First-principles data

DFT-LDA run on RuRh2 [I4/mmm], (001) surface, 5.7 Å film (remark: doubtful: it includes the strain energy of another functional's geometry) finished: surface energy = 2.8 J/m2
LC-ωPBE run on CaPbF6 [Fm-3m, no. 225], vanadium-for-Pb substitution, 1 of 4 replaced (remark: doubtful: the run may have ended in a false, metastable or unconverged electronic or spin state) finished: calculated widest gap near the Fermi level = 6.367 eV, calculated gap between filled and empty levels = 0.000 eV
optB88-vdW run on FeIr4Rh3 [C2/m, no. 12] finished: net magnetic moment = 0.4 μB/atom
r2SCAN meta-GGA run on Ge2PtS2Te2, neutral Ge vacancy in a sheet, 35-atom cell (remark: doubtful) finished: electron affinity = 4.8 eV
Stillinger-Weber (force field) run on Cd2HgSSe2 [I-4m2, no. 119] (remark: without LO-TO splitting) finished: highest zone-center phonon frequency = 367 cm-1
TM run on Ag2Sn2SiGeSe8 [C2, no. 5] finished: density of states within about 0.4 eV of the Fermi level = 0.358 states/eV per atom
HSE06 hybrid DFT run on RuAgSn4 [Fmmm, no. 69], neutral Ag on the Sn site (Ag_Sn) (site 1 of 2), calculated in a cell of 24 atoms finished: density of states within about 0.4 eV of the Fermi level = 0.358 states/eV per atom
HSE06 hybrid DFT run on YbPb3, thin (111)-oriented layer, ~8 Å thick, outermost Pb replaced by Pd finished: calculated band gap = 0.0 eV
DFT (PBEsol) run on InGaNAs [Pmc21], (110) surface, 13.2 Å film finished: electron affinity = 4.7 eV
HSE12s run on SrMgPd4Sn2(11-20) surface [R-3m, no. 166], d_slab = 4.5 Å (remark: doubtful: it includes the strain energy of another functional's geometry) finished: surface energy = 0.9 J/m2
DFT-LDA run on TiNi9Si2 [P4/mmm], neutral Ti vacancy, 48-atom cell finished: density of states within about 0.4 eV of the Fermi level = 0.831 states/eV per atom
DFT (PBEsol) run on MnPt2Al, thin (110)-oriented layer, ~12 Å thick, outermost Al replaced by Ga finished: density of states within about 0.2 eV of the Fermi level = 0.429 states/eV per atom, spin polarisation near the Fermi level = -16.94 %, largest spin moment on one atom = 4.198 μB